CrRb3Br6 (space group #167) | r²SCAN+U+rVV10 | bulk/shear modulus ratio 1.83 | speed of sound (longitudinal) 2.40 km s⁻¹ | shear sound velocity 1.35 km s⁻¹ | mean sound velocity vm 1.50 km s⁻¹ | ΘD 137 K | lower limit of lattice thermal conductivity 0.27 W/m-K
KCuPO4·H2O (space group #14) | r2SCAN | bulk/shear modulus ratio 1.91 | speed of sound (longitudinal) 4.14 km s⁻¹ | shear sound velocity 2.30 km s⁻¹ | mean sound velocity vm 2.56 km s⁻¹ | ΘD 334 K | lower limit of lattice thermal conductivity 0.93 W/m-K
Sc2Ir3Ga (space group P-3m1) | r2SCAN (remark: metallic, and in good metals electrons carry most of the heat) | bulk/shear modulus ratio 2.03 | speed of sound (longitudinal) 5.02 km s⁻¹ | shear sound velocity 2.74 km s⁻¹ | mean sound velocity vm 3.05 km s⁻¹ | ΘD 365 K | lower limit of lattice thermal conductivity 0.94 W/m-K
Al5Fe5Y2 (space group #47) | r2SCAN (remark: metallic, and in good metals electrons carry most of the heat) | bulk/shear modulus ratio 1.50 | speed of sound (longitudinal) 6.17 km s⁻¹ | shear sound velocity 3.67 km s⁻¹ | mean sound velocity vm 4.06 km s⁻¹ | ΘD 478 K | lower limit of lattice thermal conductivity 1.2 W/m-K